Calculated properties

| Crystal | Space group | Case | Functional | Remark | Result |
|---|---|---|---|---|---|
| hydroxylated monoclinic HfO2(-111), with 2.3 terminal OH and 2.3 bridging OH per nm² | - | band of the O-H stretch of OH bonded to Al and Hf (one mode per cell) at the reacting site after the step O-H* + AlMe3 → O-AlMe2* + CH4, 1.3 nm² cell | r2SCAN+rVV10 | the product may have lower forms | mean bond length ⟨r⟩ of the stretching bonds 0.965 Å; bond-projected interatomic force constant in Cartesian coordinates 47.7 eV/Å² |
| AlN (0001) surface, H-covered | - | neutral P atom on N's site, three in four outer atoms covered by H, A = 1.00 nm² | r2SCAN+rVV10 | - | mean length of the P atom's bonds to the host (in the fourth atomic layer) 2.29 Å; mean length of the P atom's bonds to the host (in the sixth atomic layer) 2.18 Å |
| bare, unpassivated (001) surface of the C54 polymorph of TiSi2 | - | surface Ti atom (bonded to H and 7 Si, and to C and Al of the adsorbate; 0.1 Å above the adsorbate-free surface's top heavy atom) beside reacted AlMeCl2 (inserted into a surface bond), coverage 0.64 × 10¹⁴ cm⁻² | r2SCAN+rVV10 | the thin slab distorts; the surface is metastable, as it has a lower form; other products may be lower | r(Ti-H) 2.14 Å; smallest bonded Ti–Si distance 2.58 Å; longest Ti–Si bond length 2.82 Å; Ti–C bond length to the adsorbate 2.39 Å; Ti–Al bond length to the adsorbate 2.77 Å |
| elementary step SiH3CH3* → SiH2CH3* + H* on NiSi(111) (Ni/Si termination) precovered with 1.9 cyclopentadienyl (Cp) per nm² | - | A = 1.54 nm² | harmonic transition-state theory on RPBE//rev-vdW-DF2 | any barrier to entering the layer is left out | log10 of the reactive sticking probability at 300 °C, assuming no blocking by the layer -7.3 |
| fourth transition state in the aqueous cleavage of the Si-O bond of SiF3-OSn(OH)3 (a cluster model of a silicate of Sn) by HF | - | 3 further explicit waters, etchant at 1 mol/L, associative path; at this point: Si-O breaks and H transfer | ωB97M-V/SMD//B3LYP-D4 | - | bond order (Wiberg) of the Si–O linkage to the departing fragment 0.08; partial charge on the central Si from IAO population analysis 2.04 e; leaving-oxygen IAO charge -0.91 e |
| cubic C | Fd-3m, #227 | nearest-neighbor O_C–v_C pair, charge +1, spin 1/2, about Cs symmetry, nucleus: C with 3 C at 1.49 to 1.51 Å, 2.66 Å from the atom with the most spin | hybrid DFT (HSE06) | may be spin-contaminated | smallest-magnitude principal component of the carbon-13 HFC tensor -86.7 MHz; ¹³C hyperfine tensor eigenvalue with the second-largest absolute value -87.5 MHz; largest-magnitude principal component of the carbon-13 HFC tensor -217 MHz; core-polarization contribution to the ¹³C isotropic hyperfine coupling constant 50.3 MHz |
| Mg-Zr co-doped wurtzite GaN with 16.7% Mg and 16.7% Zr on the cation sites | - | (0001) layer under equibiaxial strain of 0%, one Ga32Mg8Zr8N48 special quasi-random cell, domain-wall-free polarity inversion through the h-BN-like layered structure | r2SCAN+rVV10 | - | volume per cation site at the transition state 22.91 Å^3; (c/a)_TS 1.490; calculated energy gap (at the transition state) 1.78 eV |
| Ga_Si near the SiO2/GaN polar-face interfaces | - | 3.8 Å into the amorphous SiO2 from interface 2, the N face, (000-1), of GaN against SiO2, at a site bonded to 4 O, Fermi level at the VBM of GaN, against α-Ga and Si | DFT (r2SCAN) | one site in one model; not checked against measurements | formation energy, charge state -1 5.31 eV |